Simulation summary

[vdW-DF3-opt2] rhombohedral YOCl: calculated minimum vertical gap of the isolated monolayer minus its band gap = 0.36 eV, ionisation energy of a free-standing layer = 8.12 eV, vacuum potential step across an isolated monolayer = 0.00 eV, calculated band gap increase from bulk to freestanding monolayer = 0.13 eV, isolated-layer net areal moment density m/A = 0 μB per nm²
[r²SCAN+D4] ZrH2Si2O5 (C2): calculated minimum vertical gap of the isolated monolayer minus its band gap = 0.00 eV, ionisation energy of a free-standing layer = 8.04 eV, vacuum potential step across an isolated monolayer = 0.00 eV, calculated band gap increase from bulk to freestanding monolayer = 0.43 eV, isolated-layer net areal moment density m/A = 0 μB per nm²
[r²SCAN+D4] Zr3Te4F4 (P3m1): calculated minimum vertical gap of the isolated monolayer minus its band gap = 0.00 eV, ionisation energy of a free-standing layer = 4.55 eV, vacuum potential step across an isolated monolayer = 1.46 eV, calculated band gap increase from bulk to freestanding monolayer = 0.21 eV, isolated-layer net areal moment density m/A = 0 μB per nm²
[r²SCAN+rVV10] BeHF (C2/m): calculated minimum vertical gap of the isolated monolayer minus its band gap = 0.03 eV, ionisation energy of a free-standing layer = 7.57 eV, vacuum potential step across an isolated monolayer = 0.00 eV, calculated band gap increase from bulk to freestanding monolayer = 0.35 eV, isolated-layer net areal moment density m/A = 0 μB per nm²
[vdW-DF3-opt2] NbOBr2 (C2): calculated minimum vertical gap of the isolated monolayer minus its band gap = 0.14 eV, ionisation energy of a free-standing layer = 5.90 eV, vacuum potential step across an isolated monolayer = 0.00 eV, calculated band gap increase from bulk to freestanding monolayer = 0.06 eV, isolated-layer net areal moment density m/A = 0 μB per nm²
[rev-vdW-DF2] BeSnF4 (P2/c): calculated minimum vertical gap of the isolated monolayer minus its band gap = 0.04 eV, ionisation energy of a free-standing layer = 6.91 eV, vacuum potential step across an isolated monolayer = 0.00 eV, calculated band gap increase from bulk to freestanding monolayer = 0.47 eV, isolated-layer net areal moment density m/A = 0 μB per nm²
[vdW-DF3-opt2] CsNaO (R-3m): calculated minimum vertical gap of the isolated monolayer minus its band gap = 0.15 eV, ionisation energy of a free-standing layer = 2.37 eV, vacuum potential step across an isolated monolayer = 0.00 eV, calculated band gap increase from bulk to freestanding monolayer = -0.63 eV, isolated-layer net areal moment density m/A = 0 μB per nm²
[r²SCAN+rVV10] BeBrF (C2221): calculated minimum vertical gap of the isolated monolayer minus its band gap = 0.00 eV, ionisation energy of a free-standing layer = 7.62 eV, vacuum potential step across an isolated monolayer = 0.00 eV, calculated band gap increase from bulk to freestanding monolayer = 0.36 eV, isolated-layer net areal moment density m/A = 0 μB per nm²